Simulation summary

## B2Al2PSb2As in C2
PET-OMAD-S (machine-learned potential) results
wavenumber of the lowest-lying optical phonon at the Brillouin zone centre (negative if imaginary): 100.7 cm⁻¹

## tetragonal Al2MoTi in P4/mmm
optB88-vdW results
ΔEf: -0.3 eV atom⁻¹

## Pb3Se4 in Pbam
SevenNet-0 (machine-learned potential) results
wavenumber of the lowest-lying optical phonon at the Brillouin zone centre (negative if imaginary): 19.36 cm⁻¹

## CsNa2RhCl6 in R-3, at 8 GPa
PBEsol results
theoretical minimum direct band gap: 2.003 eV

## rhombohedral B5Ga2N6P in R3m
MS-B86bl results
electronic density of states near the Fermi level (within about 0.4 eV): 0.033 states/eV per atom

## trigonal HfS3Se3Sn2 in P3m1
HSE06+D3(BJ) results
atomic volume: 23 A^3/atom

## Mn2FeSn in F-43m
MS-B86bl results
electronic density of states near the Fermi level (within about 0.2 eV): 1.074 states/eV per atom
average electron speed at the Fermi level: 2.499 10⁵ m/s
spin polarisation of the electronic states near the Fermi level: -50.60 %
largest on-site spin moment: 3.490 μ_B

## CsSr2SbO in P4/mmm
PBEsol results
ΔEf: -1.4 eV atom⁻¹